BaCoSe2O8 in R-3, neutral F_i, 36-atom supercell, referenced to the pure elements; HSE06 (remark: doubtful: it includes the strain energy of another functional's geometry); defect formation enthalpy ΔHf: 0.75 eV
Ti3NbCo8 in Cm, neutral Ti vacancy (next to 12 Co, 3 Nb and 1 Ti), 36-atom cell, from the pure elements; SOGGA11 (remark: doubtful: it includes the strain energy of another functional's geometry); defect formation enthalpy ΔHf: 1.60 eV